According to r2SCAN, Ta2Rh3Pt3 in Pmmm, orthorhombic has an energy of formation of -0.7 eV/atom.

At the r2SCAN level, CaMg2Ti2O7 in Imm2 shows an energy of formation of -3.2 eV/atom.

At the r2SCAN level, Ir2InB2 in I4/mmm, tetragonal shows an energy of formation of -0.2 eV/atom.

According to r2SCAN+rVV10, RuI3Cl in Cmcm, orthorhombic has an energy of formation of -0.3 eV/atom.